Computed values

At the r2SCAN+rVV10 level, the reaction H2S(g) → SH* + H* (dissociative adsorption) at the two atoms of one dimer (bare Si and bare Si) on clean Si(001)-2×1 (2.36 nm² cell) (remark: this method missed its lab check on barriers) shows an activation barrier from the adsorbed state of 0.20 eV, a TS energy vs. separated reactants of -0.81 eV and a reverse activation barrier Ea(rev) of 1.85 eV. At the RPBE//r2SCAN+rVV10 level, the reaction Ru(dmbd)(CO)3 → Ru(dmbd)(CO)2* + CO* (Ru(dmbd)(CO)3 = tricarbonyl(2,3-dimethylbutadiene)ruthenium) on bare Co(0001) (0.84 nm² cell) (remark: r2SCAN+rVV10 missed its lab check on barriers) shows an Ea from the adsorbed state of -0.05 eV and an apparent activation energy relative to the separated reactants of 0.02 eV. At the optB88-vdW//r2SCAN+rVV10 level, the reaction OH* + Hacac → acac* + H2O (Hacac = acetylacetone (enol)) on amorphous HfO2 surface with an OH density of 6.7 nm⁻² (1.19 nm² cell) (remark: r2SCAN+rVV10 missed its lab check on barriers; one patch of a glass that a learned potential made) shows an Ea from the adsorbed state of 0.42 eV and an apparent activation energy relative to the separated reactants of -1.03 eV. According to RPBE//r2SCAN+rVV10, the reaction RuCpEt(CO)2 → C9H9O2Ru* + H* (by C-H scission; RuCpEt(CO)2 = dicarbonyl(cyclopentadienyl)(ethyl)ruthenium) on clean Pt(111) surface (1.07 nm² cell) (remark: r2SCAN+rVV10 missed its lab check on barriers; its electronic state is in doubt) has an Ea from the adsorbed state of 0.83 eV and an apparent activation energy relative to the separated reactants of 1.01 eV. According to r2SCAN+rVV10, the reaction SnCl4(g) + H* → SnCl3* + HCl(g) (exchange with a surface group; the two bonds swap partners) at a surface Ge atom on H/Ge(110) (1.36 nm² cell) (remark: not checked against measurements) has an activation barrier from the adsorbed state of 1.49 eV, a TS energy vs. separated reactants of 1.15 eV, a backward barrier from the adsorbed products of 1.71 eV and an energetic span δE, max(Ej − Ei) with state j after state i, desorption included of 1.49 eV. According to rev-vdW-DF2//r2SCAN+rVV10, the reaction SiH2* → Si* + H2(g) (elimination from an adsorbed fragment; the group's H leaves with one of its own H atoms) bridging neighbouring atoms of two dimers in one row (Ge and Ge) on (001)-(2×1) surface of Si with a Ge surface layer one atom thick, clean away from the reaction site (2.36 nm² cell) (remark: not checked against measurements; the reference surface relaxed to a lower form) has an activation energy Ea of 1.83 eV and a backward barrier from the adsorbed products of 0.99 eV. According to ωB97M-V//r2SCAN+rVV10, the ligand transfer O* + NbCl5 → O-NbCl4* + Cl*, which hands Cl to a top Si atom (originally bonded to 4 O) on a-SiO2, 1.4 free OH per square nanometre (1.45 nm² cell) (remark: not checked against measurements; a higher saddle may lie on the way; a lower path may exist; one patch of a glass that a learned potential made; the site is in a strained three-membered ring; the surface is metastable, as it has a lower form) has an intrinsic activation energy (relative to the adsorbed reactant) of 0.88 eV, an ETS relative to the separated reactants of -0.15 eV, a barrier height for the reverse reaction of 1.68 eV and an overall barrier height, max(Ej − Ei) for state j after state i of 0.88 eV. At the rev-vdW-DF2//r2SCAN+rVV10 level, the reaction SiHCl3(g) → SiHCl2* + Cl* (dissociative adsorption; SiHCl2 goes to the As atom and Cl to the Si atom) at the two atoms of one dimer (bare Si and bare As) on otherwise H-saturated Si(001)(2×1) (2.36 nm² cell) (remark: r2SCAN+rVV10 missed its lab check on barriers) shows an activation barrier from the adsorbed state of 0.87 eV, a TS energy vs. separated reactants of 0.53 eV, a reverse activation barrier Ea(rev) of 0.93 eV and an overall kinetic barrier (largest cumulative energy climb between any state and a later one) of 0.87 eV. According to rev-vdW-DF2//r2SCAN+rVV10, the reaction O-H* + PH2(tBu) → O-PH2* + isobutane (PH2(tBu) = (tert-butyl)phosphine) on amorphous Al2O3 surface with an OH density of 7.2 nm⁻² (1.11 nm² cell) (remark: r2SCAN+rVV10 missed its lab check on barriers; one patch of a glass that a learned potential made; other bonds change too; the slab has a lower form) has an Ea from the adsorbed state of 2.82 eV and an apparent activation energy relative to the separated reactants of 1.96 eV. At the r2SCAN+rVV10 level, the reaction PH3(g) → PH2* + H* (dissociative adsorption; PH2 goes to the Si atom and H to the C atom) at an atom of a step's edge and the lower terrace's nearest (bare Si and bare C) on 4H-polytype SiC, (000-1) surface with bilayer steps, remaining dangling bonds terminated by H (2.62 nm² cell) (remark: this method missed its lab check on barriers) shows an activation barrier from the adsorbed state of 0.19 eV, a TS energy vs. separated reactants of -1.11 eV and a reverse activation barrier Ea(rev) of 2.51 eV. According to rev-vdW-DF2//r2SCAN+rVV10, the ligand transfer F* + SiHCl(CH3)2 → Cl* + SiHF(CH3)2, which hands Cl to a top Zn atom (originally bonded to 5 F) on (110) facet of ZnF2 (1.65 nm² cell) (remark: r2SCAN+rVV10 missed its lab check on barriers) has an intrinsic activation energy (relative to the adsorbed reactant) of 0.87 eV, an ETS relative to the separated reactants of -0.09 eV and a backward barrier from the adsorbed product state of 0.77 eV. According to rev-vdW-DF2//r2SCAN+rVV10, the reaction O-H* + ZrCp(NMe2)3 → O-Zr(C5H5)(NMe2)2* + HNMe2 (first ligand exchange) on hydroxylated wz-ZnO(0001) with 5.6 bridging OH per nm² (1.08 nm² cell) (remark: r2SCAN+rVV10 missed its lab check on barriers; other bonds change too; the polar slab has an unscreened field) has an activation barrier from the adsorbed state of 0.30 eV, a TS energy vs. separated reactants of -1.63 eV, a backward barrier from the adsorbed products of 0.55 eV and an energetic span δE, max(Ej − Ei) with state j after state i, desorption included of 0.32 eV.